DFT results

HSE06@PBE predicts that P on the Sb site (P(Sb)) in cubic AlSb [F-43m, no. 216] (1/16 substitution) has a theoretical maximum gap around the Fermi energy of 1.736 eV and a theoretical energy of the lowest unoccupied state relative to the highest occupied state of 1.736 eV. In experiments on undoped AlSb (sphalerite, F-43m), the band gap is 1.58 eV (300 K, indirect). PBEsol gives cubic ordered Zn0.25Cd0.75Te [Pm-3m, no. 221] a theoretical VBM–CBM gap of 0.0 eV. PBE+D3(BJ) gives Cd substituting for Bi in BiVS4 [P-6m2] (1 in 4) a density of states within about 0.4 eV of the Fermi energy of 0.751 states/eV per atom, a spin polarisation near the Fermi level of -6.19 %, a net μ_spin per cell of 1.732 Bohr magnetons and a maximum local spin moment of 0.502 Bohr magnetons. LDA gives the (001) surface plane of orthorhombic SnPb2S3 [Immm, no. 71] (12.4 Å thick layer) a theoretical direct band gap of 0.536 eV. PBEsol predicts that Li3AsO4 [Pmn21] has a theoretical maximum gap around the Fermi energy of 4.393 eV and a theoretical energy of the lowest unoccupied state relative to the highest occupied state of 4.393 eV. optB88-vdW predicts that a two-dimensional structure of monoclinic TaSnSe4 [P2/m, no. 10] (number of layers: 1) has a work function of 5.7 eV. PBE gives Pb on the Tl site (Pb(Tl)) in tetragonal LiPd2Tl [I4/mmm, no. 139] (1/8 substitution) a density of states within about 0.4 eV of the Fermi energy of 0.283 states/eV per atom. MACE-MPA-0 (machine-learned potential) predicts that tetragonal CoNiCdGe [P4mm, no. 99] (remark: without LO-TO splitting) has a highest phonon wavenumber at q = 0 (without LO–TO splitting) of 208 1/cm. PBEsol predicts that orthorhombic SiC [Imm2, no. 44] has a density of states within about 0.4 eV of the Fermi energy of 0.199 states/eV per atom. revTPSS predicts that a neutral F interstitial defect (F(i)) in tetragonal ordered Hf0.25Zr0.75O2 [I-42m, no. 121] (supercell size: 24 atoms) has a net μ_spin per cell of 1 Bohr magnetons and a maximum local spin moment of 0.431 Bohr magnetons. MACE-MPA-0 (machine-learned potential) predicts that trigonal ZrSiC2 [P3m1, no. 156] has a cell volume per atom of 14 Å3/atom. EAM (force field) gives the (110) surface plane of tetragonal Au3Cu [P4/mmm, no. 123] (6.1 Å thick layer) a γ_surf of 1.3 J m⁻². PBE gives rhombohedral GaInO3 [R3c, no. 161] a formation energy per atom of -1.7 eV atom⁻¹. PBEsol predicts that Hf2CoPt3Si4 [Cm] has a mean separation ⟨d⟩ between platinum and its 4 closest neighbors of 2.408 Å. PBE predicts that the (10-10) surface plane of NiAs-type VP (10.9 Å thick layer) has a work function of 4.8 eV. PBE0@PBE predicts that perovskite KMgF3 has a theoretical maximum gap around the Fermi energy of 10.44 eV and a theoretical energy of the lowest unoccupied state relative to the highest occupied state of 10.44 eV.